First-principles data

Zr4Au2In5 [P2/m]
functional: r²SCAN
orbital-resolved DOS at E$_{F}$ for Zr 4d (eV⁻¹ per Zr atom): 0.92
orbital-resolved DOS at E$_{F}$ for Au 5d (eV⁻¹ per Au atom): 0.10
orbital-resolved DOS at E$_{F}$ for In 5s (eV⁻¹ per In atom): 0.021
orbital-resolved DOS at E$_{F}$ for In 5p (eV⁻¹ per In atom): 0.21

tetragonal W-Pt-In compound WPt$_{6}$In [P4/mmm]
functional: r²SCAN
average QTAIM charge of W: 1.43 e
average QTAIM charge of Pt: -0.42 e
average QTAIM charge of In: 1.07 e

tetragonal ordered CaSe$_{0.5}$S$_{0.5}$ [P4/mmm]
functional: r2SCAN shifted to the HSE06 gap
refractive index for 589 nm light polarised normal to the c axis: 2.28
n$_{c}$(589 nm): 2.27

tetragonal copper gold germanide (Cu$_{2}$Au$_{3}$Ge) [P4/mmm]
functional: r²SCAN
remark: elastically unstable
density: 13.9 g/cm3

tetragonal Cl$_{5}$I$_{2}$Mn$_{2}$Rb$_{3}$ [I4/mmm]
functional: r2SCAN+U+rVV10
magnitude of the Mn spin magnetic moment with spin-orbit coupling: 4.47 μ_B

K3NiPd3O8 [C2/m]
functional: r2SCAN+U
E$_{f}$: -1.08 eV/atom

orthorhombic calcium gallium germanide (CaGaGe) [Pnma]
functional: r²SCAN
mean imaginary part of the interband dielectric function from 800 to 2500 nm: 25

MgV4O4(PO4)4 [P-1]
functional: r2SCAN+U
effective mass of electrons: 6.30 m_e